Simulation summary

formula	symmetry	system	measured	method	result
SrCaTa<sub>2</sub>O<sub>6</sub>	I-42m, no. 121	+1.5% biaxial strain in the (110) plane	-	DFT (PBEsol)	length of lattice vector a 5.618 angstrom; unit-cell parameter c 8.168 angstrom; calculated density 7.546 g cm⁻³; avg. NN distance r<sub>NN</sub> 2.136 angstrom; minimum distance from Ta to its nearest neighbors 2.001 angstrom; longest Ta bond length in the first coordination shell 2.043 angstrom
Zn2SnGeO6	R3	+2% uniaxial strain along [0001]	-	DFT (LDA)	length of lattice vector a 5.099 angstrom; unit-cell parameter c 13.96 angstrom; calculated density 6.628 g cm⁻³; avg. NN distance r<sub>NN</sub> 1.939 angstrom; minimum distance from O to its nearest neighbors 1.875 angstrom; longest O bond length in the first coordination shell 2.319 angstrom
cubic perovskite SrZrO<sub>3</sub>	-	at 5 GPa	SrZrO3 (cubic perovskite, Pm-3m) at ambient pressure: a = 4.154 Å (high-temperature phase, stable above 1360 K), density = 5.48 g/cm³ (pycnometry)	DFT (PBE)	length of lattice vector a 4.130 angstrom; calculated density 5.348 g cm⁻³; avg. NN distance r<sub>NN</sub> 2.236 angstrom; average distance from the Zr site to its 6 nearest neighbors 2.065 angstrom
Mo<sub>3</sub>Fe<sub>3</sub>Sn<sub>2</sub>	Amm2, no. 38	-1.2% uniaxial strain along [001]	-	DFT (PBEsol)	length of lattice vector a 4.480 angstrom; lattice constant b 5.532 angstrom; unit-cell parameter c 9.747 angstrom; calculated density 9.524 g cm⁻³; avg. NN distance r<sub>NN</sub> 2.588 angstrom; minimum distance from Sn to its nearest neighbors 2.711 angstrom
TmNdV4Fe13	R3m	-	-	DFT (PBE)	length of lattice vector a 8.460 angstrom; unit-cell parameter c 12.54 angstrom
CuAl<sub>2</sub>O<sub>2</sub>S<sub>2</sub>	Imma, no. 74	+0.5% uniaxial strain along [010]	-	DFT (PBEsol)	length of lattice vector a 5.944 angstrom; lattice constant b 7.205 angstrom; unit-cell parameter c 8.454 angstrom; calculated density 3.919 g cm⁻³; avg. NN distance r<sub>NN</sub> 2.025 angstrom; minimum distance from Al to its nearest neighbors 1.891 angstrom
Zr<sub>2</sub>NbWC<sub>4</sub>	C2/m, no. 12	+2.4% uniaxial strain along [100]	-	DFT (r2SCAN)	length of lattice vector a 10.98 angstrom; lattice constant b 3.190 angstrom; unit-cell parameter c 5.537 angstrom; calculated density 8.825 g cm⁻³; avg. NN distance r<sub>NN</sub> 2.249 angstrom; minimum distance from Zr to its nearest neighbors 2.321 angstrom
WO<sub>3</sub>	Cmcm, no. 63	-	WO3 (P21/c): density = 7.16 g/cm³ (specific gravity)	DFT (r2SCAN)	length of lattice vector a 5.467 angstrom; lattice constant b 5.496 angstrom; unit-cell parameter c 7.480 angstrom; calculated density 6.851 g cm⁻³; avg. NN distance r<sub>NN</sub> 1.811 angstrom; minimum distance from W to its nearest neighbors 1.783 angstrom